Within PET-OMat, harmonic, on a structure that the potential relaxed and DFT didn't, Sr3VO5 in P4/ncc, no. 130 is found to have a minimum optical mode frequency at Γ from a machine-learning force field (MLFF, imaginary modes negative) of 42 cm-1, a highest Γ-point phonon frequency without LO-TO splitting (machine-learning potential) of 794 cm-1, a minimum phonon frequency over cell-doubling q-points with a machine-learned interatomic potential (negative values denote imaginary frequencies) of 37 cm-1, a frequency of the most unstable phonon mode with a machine-learned interatomic potential (negative, or 0 if all modes are stable) of 0 cm-1, a maximum phonon frequency (machine-learning potential) of 794 cm-1 and an average phonon frequency from a machine-learning interatomic potential of 267 cm-1.
Within r2SCAN+rVV10, ordered ZnSn0.5Si0.5N2 in Pc, no. 7 is found to have a cell volume per atom of 11.7 Å³/atom.
Sr2CrTiO6 in Cmmm, no. 65 was studied in r2SCAN+U, where its crystal density equals 5.33 g/cm3 and its formation energy ΔEcp relative to the most competing phases equals 18 meV/atom.
Within r2SCANh, W3O8I2 in C2/c, no. 15 is found to have a calculated energy gap of 0.93 eV.